Computed values

formula & space group & system & functional & remark & result \\
\hline
MgSnO$_{2}$ & #99 & - & LAK & doubtful: it includes the strain energy of another functional's geometry & heat of formation -1.99 eV atom⁻¹ \\
AlWMo2 & P2/m & +0.8% biaxial strain in the (100) plane & PBEsol & - & electronic density of states near the Fermi level (within about 0.2 eV) 0.694 states/eV per atom; average Fermi velocity 4.102 10⁵ m/s; strain-induced change in total energy 2.413 meV atom⁻¹; mean in-plane stress (negative in compression) 3.427 GPa \\